DFT results

compound & symmetry & system & functional & remark & result \\
\hline
wurtzite AlN & P63mc & Sc on Al's site next to a vacancy of Al, net spin 1 μB at charge -2 and 0 μB at charge -3, in a metastable form at charge -2 & DFT-HSE06 & - & trap level E$_t$ − E$_v$ (-2/-3) 2.75 eV; trap depth E$_c$ − E$_t$ (-2/-3) 2.84 eV \\
amorphous InGaZnO$_4$ with 6.9 OH/nm² & - & band of the O-H stretch of OH bonded to Ga (one mode per cell) at the reacting site before the step O-H* + HfCl4 → O-HfCl3* + HCl, supercell cross-section 1.2 nm² & DFT-PBEsol & not checked against measurements; one small patch, and a learned potential made the glass; rough, from few k-points & IR intensity per cell summed over both in-plane directions 14 km/mol \\
(001)-oriented silicon strained −3.0% in plane, with its 2×1 surface capped by hydrogen & - & neutral S atom on Si's site, slab area 2.22 nm² per cell & HSE06-D3(BJ)//r2SCAN+rVV10 & r2SCAN+rVV10 missed its lab check; a carrier lies partly on the slab's underside; includes a rearrangement of the surface; its electronic state is in doubt & segregation energy from the ninth atomic layer to the top atomic layer (negative if favourable) -0.89 eV; ΔE$_{seg}$, 9th-to-2nd-layer, negative = favorable -0.63 eV; segregation energy L9 → L3 (under a dimer row), negative if segregation is favoured -0.72 eV \\
IrCl(CO)$_3$* → Ir(CO)$_3$* + Cl* on Al/Ir-terminated IrAl(110) with 3.9 preadsorbed C$_2$H$_5$ per nm² & - & cell cross-section 1.02 nm^2 & rev-vdW-DF2 & this method missed its lab check on clean surfaces' barriers; the saddle has no imaginary mode on a rigid slab; any barrier to entering the layer is left out & saddle-point energy with respect to the gaseous reactant -2.58 eV \\
gas-phase ligand exchange between RuH$_2$F$_3$ and AlH$_3$ to form RuH$_3$F$_2$ and AlH$_2$F & - & - & ωB97X-D3(BJ) & a species has a lower, rearranged form; a species is a high-lying doublet, not what would really form & reaction entropy change ΔS at 298 K and a pressure of 1 bar 18.3 J/(mol K); ΔZPVE from reactants to products 0.8 kJ mol⁻¹ \\
initially adsorbate-free TiN(100) slab with F added at an areal density of 16.8 nm⁻² & - & recoil ejection of TiF from the surface, outward momentum normal to the surface imparted to the entire TiF moiety, attached via 5 Ti–N bonds with its Ti lying 1.80 Å beneath the topmost atom, 0.71 nm² simulation cell, 0 K & RPBE on r2SCAN geometries & not checked against measurements & energy required to fully detach neutral TiF without re-optimisation of either fragment 7.69 eV \\
a-Ga-Zn-O (cation ratio Ga:Zn = 1:2) & - & Zn atom (neighbours O at 1.95, 2.00, 2.05, 2.13 and 2.26 Å; nearest metal Zn at 2.95 Å), quenched sample no. 4, free of defects & LAK ΔSCF on r2SCAN geometries & not checked against measurements; a learned potential made the glass & core-electron binding energy shift ΔCEBE of Zn 2p from the Zn mean in the defect-free film -0.12 eV \\
O vacancy with added Cl near the amorphous ZrO$_2$/amorphous Al$_2$O$_3$ interface & - & at a depth of 0.1 Å in amorphous Al$_2$O$_3$ from interface 1 & DFT-r2SCAN & one site in one model; includes a wider rearrangement of the stack; a lower structure may be missing; not checked against measurements & reaction energy of passivation with Cl$_2$ as the atomic reservoir, E$_F$ at midgap of amorphous ZrO$_2$ (negative if exothermic) -1.20 eV; energy of reaction for passivation from HCl with 1/2 H$_2$ given off, Fermi energy at midgap of amorphous ZrO$_2$ (negative = exothermic) -0.23 eV \\
titanium & P6$_3$/mmc & freestanding [10$\bar{1}$0]-oriented nanowire, 0.42 nm in diameter,, 4 atoms/cell & PBEsol on rescaled r2SCAN geometries & - & g(E$_F$), electronic density of states per atom at the Fermi level 2.24 states/(eV atom) \\
γ-InSe (R3m) with P on 6.25% of the Se sites (1.1×10²¹ cm⁻³) & - & bulk layered crystal, periodic array of neutral dopants, site beside 3 In (in its layer's lower half, along z), at the undoped r2SCAN+rVV10 lattice, site symmetry 3m, no spin-orbit coupling & r2SCAN on r2SCAN+rVV10 geometries & the same calculation in HSE06 missed its lab check; another form is close in energy, and other methods may prefer it & computed ΔE$_g$ (undoped host, same hole density, jellium background) 0.034 eV; increase in the optical gap ΔE$_g$,opt (undoped host, equal hole density in jellium) 0.919 eV; Drude effective mass of the pure host with as many valence-band holes on a homogeneous negative background 0.675 m₀; unscreened plasmon energy of the undoped host at matched hole density in a homogeneous neutralizing background 1.47 eV \\
a-Ga-Zn-O (cation ratio Ga:Zn = 5:1) & - & O atom (bonded to 2 Ga and 1 Zn; 3.72 Å from the defect) at an O vacancy holding two H (charge +2; as one H on metal and a hydroxyl; the missing O was bonded to 3 Ga; nearest metals Ga at 1.8 Å, Ga at 2.0 Å, Ga at 2.2 Å, Ga at 3.1 Å and Zn at 3.6 Å) & HSE06 on r2SCAN geometries & such values missed their lab check; a learned potential made the glass & ¹⁷O quadrupolar coupling constant C_Q 5.80 MHz \\
16-formula-unit cell of α-PbO$_2$-phase TiO$_2$ containing 1 Be and 1 W in place of Ti atoms & - & energetically preferred among sampled configurations, mechanically free, P1 structure & r2SCAN+rVV10 & not checked against measurements; the α-PbO2-type cell is partly reconstructed; the α-PbO2-type cell's phonons weren't tested & smallest unit-cell parameter 4.535 Å; median of the lattice constants a, b and c 4.890 Å; longest lattice parameter 5.511 Å; V$_{cell}$/Z 30.55 Å^3; largest deviation of an atom from its ideal position 1.22 Å \\
quartz-type germanium oxide & - & Al$_{Ge}$-F$_{O}$ associate, charge +1, spin 1/2, about C1 symmetry, nucleus: Ge with 4 O at 1.73 to 1.75 Å, 4.03 Å from the atom with the most spin & PBEsol on HSE06 geometries & HSE06, which gave the structure, may spread the hole too far; the isotropic part lacks core polarization & ⁷³Ge isotropic HF parameter a 4.13 MHz; anisotropic ⁷³Ge hyperfine coupling constant b (A∥ = a + 2b) -0.07 MHz \\
amorphous In-Ga oxide (In:Ga = 1:1) & - & In atom (bonded to 6 O; 3.64 Å from the defect) at an O vacancy (charge 0; the missing O was bonded to 2 In and 1 Ga; nearest metals Ga at 1.6 Å, In at 2.0 Å, In at 2.3 Å, In at 3.6 Å and In at 3.7 Å) & DFT-r2SCAN & such values missed their lab check, which had only other elements; a learned potential made the glass & ¹¹⁵In quadrupole coupling C_Q (eQV_zz/h) 195 MHz; asymmetry η$_Q$ of the quadrupole coupling tensor 0.59 \\
diamond cubic Si & Fd-3m & Se on Si's site next to Se on Si's site, in its lowest form at each charge & DFT-r2SCAN & - & V$_{rel}$ (q = +1, E$_F$ = VBM) 10.7 Å^3; relaxation volume in charge state +1 with the Fermi level at the conduction band minimum 7.9 Å^3; gradient of formation energy against tensile biaxial strain, (001) plane, charge +1, p-type limit (E$_F$ at VBM) -82 meV/%; minimum ∂E$_{form}$/∂ε over orientations, uniaxial tension along [110] with lateral relaxation, charge state +1, Fermi level at E$_v$ -75 meV/%; max. dE_f/dε over orientations (uniaxial stress ∥ [110], tensile ε > 0, q = +1, E$_F$ = E$_{VBM}$) -2 meV/% \\
zinc-blende indium(III) phosphide & - & point defect Rh$_{In}$, ground-state structure at each charge state q & DFT-r2SCAN & - & V$_{rel}$ (q = -1, E$_F$ = VBM) -14.7 Å^3; relaxation volume in charge state -1 with the Fermi level at the conduction band minimum -28.4 Å^3; gradient of formation energy against tensile biaxial strain, (001) plane, charge -1, p-type limit (E$_F$ at VBM) 57 meV/%; strain sensitivity of the charged-state formation energy at the VBM, q = -1, uniaxial tensile stress along [110], signed per unit tensile strain 28 meV/% \\
monoclinic hafnium dioxide & P2$_1$/c & Sc$_{Hf}$-V$_{O}$ associate, charge -1, on the O site with 4 Hf at 2.14 to 2.25 Å, atom: Hf with 6 O at 2.05 to 2.21 Å, 2.1 Å from the defect & PBEsol ΔSCF on r2SCAN geometries & such values missed their lab check, which had only other elements; the frozen core may make Hf's shifts 10 to 20% too large & Hf 4f binding energy shift with respect to the pristine bulk -0.83 eV \\
S in place of one Al atom 5.7 Å below the Al-terminated NiAl(100) surface & - & - & rev-vdW-DF2 & - & signed vertical distance of S above the clean slab's top atoms -5.74 Å; S offset from the lattice site 0.04 Å; distance from the sulfur atom to its nearest nickel neighbor 2.44 Å; distance from the sulfur atom to its nearest aluminum neighbor 2.87 Å; Bader charge on S -0.67 e; max. host atom displacement 0.06 Å \\
decomposition of Si$_2$H$_6$* to SiH$_3$SiH$_2$* + H* over silicon-terminated tetragonal MoSi$_2$(112) with preadsorbed fluorine (16.9 atoms/nm²) & - & cell cross-section 1.24 nm^2 & harmonic transition-state theory on optB88-vdW//rev-vdW-DF2 & the same calculation in rev-vdW-DF2 missed its lab check on clean surfaces' barriers; the layer has a lower arrangement that the search missed; the surface itself rearranges; the layer rearranges into a higher form than its reference, and a lower one may exist; may include a further rebuilding of the surface & common logarithm of the reaction probability per surface collision from the gas phase at 300 °C, layer blocking not included -11.3 \\
titanium silicocarbide & P6$_3$/mmc & Fe diffusion via vacancies, substituting for Si, as a complex with a vacant Si site & PBEsol on r2SCAN geometries & not checked against measurements & vacancy–solute binding energy, positive for attraction 0.02 eV \\
clean alpha-Al$_2$O$_3$ (0001) & - & band of the antisymmetric N-C stretch of CH3 bonded to N (the higher in wavenumber of 2 such; one mode per cell) at the reacting site after the step SiMe2(NMe2)2 → SiMe2(NMe2)* + NMe2*, supercell cross-section 1.4 nm² & rev-vdW-DF2 & not checked against measurements; other bonds also changed, which the equation doesn't show; the product may have lower forms & per-cell infrared absorption intensity for light polarized normal to the surface 0.0 km/mol \\
p(2×1)-O/W(110) (0.5 ML, threefold hollow) & - & N atom (in C6H18N3Ti; bonded to 2 C and Ti; one of 2 alike) of the adsorbed product of the step Ti(NMe2)4 → Ti(NMe2)3* + NMe2*, surface concentration Γ = 0.88 nm⁻² & r2SCAN ΔSCF on r2SCAN+rVV10 geometries & its lab check passed, but had no case like this; the product may have lower forms & N 1s core-level binding energy (CLBE, Fermi-level reference, aligned to one measured peak) 397.82 eV \\
cubic yttrium(III) oxide & Ia$\bar{3}$ & point defect H$_{i}$, μ$_{tot}$(q = +1) = 0 μB, μ$_{tot}$(q = 0) = 1 μB & HSE06 + one-dimensional multiphonon theory & one charge is never the lowest (negative U); from an extrapolated curve; such values missed their lab check badly, and real capture can be far faster & electron capture cross section by direct multiphonon emission at 150 K for the defect in charge state +1 1.3e-14 cm² \\
bare Ru(0001) & - & band of the antisymmetric Ru-N stretch of NH bonded to three Ru (2 modes per cell) at the reacting site after the step NH2* → NH* + H* (earlier: NH2 is adsorbed alone), 1.0 nm² cell & r2SCAN+rVV10 & such values missed their lab check in r2SCAN+rVV10; the product may have lower forms & lower end of the band's harmonic frequency range 463 cm^-1; highest harmonic frequency in the band 469 cm^-1 \\